Calculated properties

When a Ru atom (in C6H8Ru; bonded to 4 C, and to O and 3 Ru of the surface) of reacted (benzene)(1,3-cyclohexadiene)ruthenium (split into C6H8Ru (on O and Ru) and C6H6 (with no bond to the surface)) on (0001) face of ruthenium with 25% of its hcp hollows filled by oxygen in a 2×2 superstructure (adsorbate coverage of 0.99 per nm²) is calculated with r2SCAN ΔSCF on r2SCAN+rVV10 geometries (remark: its lab check passed, but had no case like this; other products may be lower; less sure for a transition metal in a compound), the binding energy of the Ru 3d5/2 photoemission line (zero at the Fermi level, calibrated using one measured line) is 279.64 eV, the Ru 3d5/2 BE shift from the substrate signal is -0.36 eV, the initial-state component of the Ru 3d5/2 binding energy shift with respect to the substrate line is -0.63 eV and the final-state contribution to the Ru 3d5/2 core-level shift relative to the substrate peak is 0.27 eV.